We ran TASK on an O vacancy near the interface of monoclinic HfO2(001) on amorphous SiO2 (1.5 Å into the monoclinic HfO2 from interface 1, at a site bonded to 3 Hf) (remark: one site in one model; one charge is only metastable; the same calculation in HSE06 missed its lab check) and found that its trap level Et(-1/-2) above EV of monoclinic HfO2 is 5.74 eV.